{"compound": "α-FeSi2", "method": "vdW-DF3-opt1", "density of states within about 0.2 eV of the Fermi energy [states/eV per atom]": 0.403, "average v_F [10⁵ m/s]": 2.329}
{"compound": "tetragonal Ti4VCo", "space_group": "No. 123", "method": "HSEsol", "density of states within about 0.4 eV of the Fermi energy [states/eV per atom]": 1.097}